Calculated properties

bare Rh(111), O atom (in C3NiO3; bonded to C; O-C 1.17 Å; one of 2 alike) of the adsorbed product of the step Ni(CO)4 → Ni(CO)3* + CO*, coverage 1.01 per nm²; RPBE ΔSCF on r2SCAN+rVV10 geometries (remark: not checked against measurements; the product may have lower forms); O 1s BE shift (after adding the work function of the surface without adsorbates, reference: O attached to C in Ni(CO)4 vapor) -3.89 eV
rhombohedral ordered PbZr0.5Ti0.5O3 (space group No. 160), Ir_Ti; DD-RSH-CAM; shortest Ir–O bond length, q = -5 1.98 Å; off-centre displacement of the Ir atom at charge -5 1.25 Å
amorphous ternary oxide containing gallium and zinc in a mole ratio of 2 to 1, O atom (bonded to 2 Ga at 1.80 to 1.83 Å), quenched sample no. 6, free of defects; HSE06 on r2SCAN geometries (remark: such values missed their lab check; a learned potential made the glass); electric quadrupole coupling constant C_Q of the O-17 nucleus -5.47 MHz
reaction NiCp(NO)* → Ni(cyclo[CCHCHCHCH])(NO)* + H* on Al/Ni-terminated NiAl(110) precovered with 10.7 H per nm², periodic surface cell of 0.94 square nanometres; r2SCAN+rVV10//rev-vdW-DF2 (remark: the same calculation in rev-vdW-DF2 missed its lab check on clean surfaces' barriers; the barrier may be too high, as the path starts above the reactants' lowest state; the layer rearranges into a higher form than its reference, and a lower one may exist); ETS relative to the gas-phase reactant -0.06 eV; ΔΔE_TS (covered − clean, each vs. gas phase) 0.91 eV
gas-phase dissociative electron attachment e⁻ + IrH(chd) → IrH⁻ + chd, chd: 1,3-cyclohexadiene; CCSD(T)//ωB97X-D3(BJ) (remark: not checked against measurements; some of this molecule's thresholds have a large triples correction); thermochemical threshold at 0 K 1.74 eV
HF-mediated Si–O bond scission in the SiO2 model cluster SiF3-OSi(OH)3 in water, 1 extra explicit H2O, 1 M etchant, associative mechanism; PBE0-D3(BJ)/SMD//B3LYP-D4 (remark: this method missed its lab check); reactant-complex free energy at 25 °C, referenced to the free reactants 21.3 kJ mol⁻¹; relative Gibbs energy of TS1 (Si-F bond forming and H transfer, 25 °C, separated reactants taken as zero) 33.8 kJ mol⁻¹; ΔG of the first intermediate (adduct) vs. separated reactants at 25 °C 23.4 kJ mol⁻¹; G(TS2) − G(separated reactants) for H transfer at 25 °C 28.9 kJ mol⁻¹; product-complex free energy at 25 °C, referenced to the free reactants 31.5 kJ mol⁻¹
bare (0001) face of beta-Si3N4, C atom (in C4H10AlO; bonded to 3 H and C; one of 2 alike) of the adsorbed product of the step AlMe2(OiPr) → AlMe(OiPr)* + Me*, adsorbed at a surface density of 0.67 × 10¹⁴ per cm²; r2SCAN+rVV10 (remark: the surface is metastable, as it has a lower form; the product may have lower forms); bond distance R(C–H) 1.09 Å; carbon–carbon bond length 1.51 Å; height along the surface normal, measured from the adsorbate-free slab's topmost heavy atom 3.2 Å
gaseous Ge(SiH3)4, name: tetrakis(silyl)germane; binary-encounter-Bethe (BEB) theory on G0W0 levels//ωB97X-D3(BJ) (remark: this method missed its lab check); maximum total electron-impact ionization cross section 23.1 Å²
F solute at the Σ17 (530)[001] symmetrical tilt GB in bcc W, lowest-energy site, one solute atom per 0.88 nm²; r2SCAN; shortest F–W interatomic distance involving the solute 2.20 Å; Bader partial charge of the F impurity atom -0.81 e; Voronoi volume VV of solute F 15.6 Å³
isolated Cu adatom on Al(111) with 25% Pb in the top layer; transition-state theory on PBEsol with r2SCAN+rVV10's prefactor (remark: not checked against measurements; the adatom is metastable, as it's lower once it enters or rearranges the surface; the added element's arrangement is assumed; the prefactor is assumed, and may be tenfold off); single-path rate of place exchange between adatom and surface atom at 25 °C 3400 s⁻¹; single-path rate of place exchange between adatom and surface atom at 100 °C 230000 s⁻¹; single-path rate of place exchange between adatom and surface atom at 250 °C 2.7e+07 s⁻¹; single-path rate of place exchange between adatom and surface atom at 400 °C 3.9e+08 s⁻¹
diantimony tritelluride (Sb2Te3), Te PKA, tetradymite structure, site with 6 Sb neighbours, 140 atoms, T = 0 K, r2SCAN+rVV10 lattice, knock-on along [0.61 -1 0.39 -0.08] at 37° to the closest bond direction, path passing 1.6 Å from the Te atom 4.0 Å ahead, one run, E_PKA = 20.6 eV; r2SCAN molecular dynamics; recoil atom displacement after 884.64 fs 2.10 Å; recoil atom displacement after 1319.64 fs 0.40 Å
rutile tin(IV) oxide (space group No. 136), V_Sn-Nb_Sn pair, charge -2, spin 1/2, about C1 symmetry, nucleus: Nb with 6 O at 1.80 to 2.17 Å, part of the defect, 5.02 Å from the atom with the most spin; DD-PBE0 on HSE06 geometries (remark: not checked against measurements); ⁹³Nb NQCC 60.8 MHz
gaseous TeOBr, name: bromooxotellurium; binary-encounter-Bethe (BEB) theory on G0W0 levels//ωB97X-D3(BJ) (remark: this method missed its lab check); maximum total electron-impact ionization cross section 10.5 Å²
thermally activated ALD of TiSi on the (210) plane of TiSi terminated by silicon (cell edges a > c > b), dosing Ti(C6H6)2 and then SiH2I2, doses: 10 Pa for 2 s then 100 Pa for 10 s, with 5 s purges; a mean-field microkinetic model on rev-vdW-DF2 (worse than guessing on published processes) (remark: this model missed its lab check; the model has no sink for the precursor's carbon, so any that stays limits growth; some by-products' volatility is assumed; no growth of TiSi, with solid SiC favoured; that may be false, as this functional puts deposition too far uphill); net Si GPC at 400 °C 0.20 atoms/nm²; net Ti GPC at 400 °C 0.10 atoms/nm²
amorphous In2O3, O atom (neighbours In at 2.05 Å (which has 6 O), In at 2.05 Å (5 O), In at 2.15 Å (6 O)), no defects, quench #6, broadening = 1 eV, energy calibrated to expt. ZnO peak; r2SCAN with a full core hole (remark: not checked against measurements; a learned potential made the glass); X-ray absorption cross-section σ at O K-edge peak 1 of 3 0.81 Mb; maximum cross-section σ_max of O K-edge absorption peak 2 of 3 0.95 Mb; O K-edge XANES peak cross-section (peak 3 of 3) 0.46 Mb
hexagonal tantalum disilicide (TaSi2) (space group No. 180), free-standing (0001) nanofilm (thickness 1.09 nm), 5-monolayer film, J ∥ [10-10], 300 K; r2SCAN (remark: not checked against measurements); ballistic Landauer conductance per unit width at μ − EF = -0.2 eV 7.07 G₀/nm; ballistic Landauer conductance per unit width at μ − EF = -0.1 eV 7.86 G₀/nm; ballistic Landauer conductance per unit width at μ − EF = +0.1 eV 8.21 G₀/nm; ballistic Landauer conductance per unit width at μ − EF = +0.2 eV 7.51 G₀/nm